Calculations on the (10-14) surface of Al2V4O9 (P-3c1) with r²SCAN yield a surface energy of 1.68 J/m².